DFT results

Crystal; System; Functional; Remark; (0/-1) charge transition level above the VBM of 4H-SiC [eV]; 0/-1 transition level below the CBM of 4H-SiC [eV]; (0/-1) charge transition level above the VBM of amorphous SiO2 [eV]; Ec − E(0/-1), amorphous SiO2 [eV]
C replacing Si near the SiO2/4H-SiC interfaces on both polar faces (model 3); 5.1 Å into amorphous SiO2 from interface 1 (Si face, (0001), of 4H-SiC), site bonded to 4 O; HSE; "one site in one model; one charge is only metastable; this method missed its lab check"; 3.44; -0.30; 6.11; 1.37